DFT results

With PBEsol+DMFT, we obtain for VRhPtZn (I$\bar{4}$m2, No. 119) a largest lasting moment of a d shell in the paramagnet of 0.747 μB, a largest instantaneous moment of a d shell of 1.980 μB and a mass enhancement of the quasiparticles of 1.569.

Calculations on Cu$_2$NiSiO$_4$ (P2/m, No. 10) (ε_[001] = -1.6%, uniaxial) with PBEsol+DMFT yield a largest lasting moment of a d shell in the paramagnet of 1.867 μB and a largest instantaneous moment of a d shell of 1.905 μB.

With PBEsol+DMFT, we obtain for Zr$_3$IrCoNiAl$_3$ (P$\bar{6}$, No. 174) a largest lasting moment of a d shell in the paramagnet of 0.196 μB, a largest instantaneous moment of a d shell of 1.448 μB and a mass enhancement of the quasiparticles of 1.124.

With PBEsol+DMFT, we obtain for Mn2OsAl3 (P4/mmm) a largest lasting moment of a d shell in the paramagnet of 2.260 μB and a largest instantaneous moment of a d shell of 2.743 μB.

Calculations on WPd$_2$ (Immm, No. 71) (under biaxial strain of +3% in the (001) plane) with PBEsol+DMFT yield a largest lasting moment of a d shell in the paramagnet of 0.020 μB, a largest instantaneous moment of a d shell of 0.810 μB and a mass enhancement of the quasiparticles of 1.020.

With PBEsol+DMFT, we obtain for Ta2WVP4 (P-6m2) a largest lasting moment of a d shell in the paramagnet of 0.104 μB, a largest instantaneous moment of a d shell of 1.849 μB and a mass enhancement of the quasiparticles of 1.075.

Calculations on SrCr2C2 (I4/mmm) (+1% biaxial strain in the (001) plane, other dimensions held) with PBEsol+DMFT yield a largest lasting moment of a d shell in the paramagnet of 0.568 μB, a largest instantaneous moment of a d shell of 1.965 μB and a mass enhancement of the quasiparticles of 1.498.

Calculations on NbVCu$_2$Ge$_4$ (P4mm, No. 99) with PBEsol+DMFT yield a largest lasting moment of a d shell in the paramagnet of 0.217 μB, a largest instantaneous moment of a d shell of 1.878 μB and a mass enhancement of the quasiparticles of 1.188.

Calculations on NbO (Pm$\bar{3}$m, No. 221) with PBEsol+DMFT yield a largest lasting moment of a d shell in the paramagnet of 0.106 μB, a largest instantaneous moment of a d shell of 1.582 μB and a mass enhancement of the quasiparticles of 1.134.

With PBEsol+DMFT, we obtain for BaFeO$_3$ (Pm$\bar{3}$m, No. 221) (under biaxial strain of -1.5% in the (001) plane) a largest lasting moment of a d shell in the paramagnet of 3.721 μB and a largest instantaneous moment of a d shell of 3.889 μB.

Calculations on Y$_2$Mn$_4$SnSi$_3$ (Amm2, No. 38) with PBEsol+DMFT yield a largest lasting moment of a d shell in the paramagnet of 2.324 μB and a largest instantaneous moment of a d shell of 2.856 μB.

With PBEsol+DMFT, we obtain for YTiN$_2$ (R$\bar{3}$m, No. 166) (at the lattice parameters of YHfN$_2$) a largest lasting moment of a d shell in the paramagnet of 0.131 μB, a largest instantaneous moment of a d shell of 1.377 μB and a mass enhancement of the quasiparticles of 1.193.

With PBEsol+DMFT, we obtain for CrIr$_5$ (Cmmm, No. 65) a largest lasting moment of a d shell in the paramagnet of 0.825 μB, a largest instantaneous moment of a d shell of 2.200 μB and a mass enhancement of the quasiparticles of 1.332.

Calculations on TaNbAsP (Pc, No. 7) with PBEsol+DMFT yield a largest lasting moment of a d shell in the paramagnet of 0.000 μB, a largest instantaneous moment of a d shell of 1.721 μB and a mass enhancement of the quasiparticles of 1.045.

With PBEsol+DMFT, we obtain for Sr$_2$TiRuO$_6$ (I4/m, No. 87) (P = 20 GPa) a largest lasting moment of a d shell in the paramagnet of 1.437 μB and a largest instantaneous moment of a d shell of 1.928 μB.

Calculations on CrFeCoPb (F$\bar{4}$3m, No. 216) (at the lattice parameters of CrFeCoGe) with PBEsol+DMFT yield a largest lasting moment of a d shell in the paramagnet of 2.398 μB and a largest instantaneous moment of a d shell of 2.899 μB.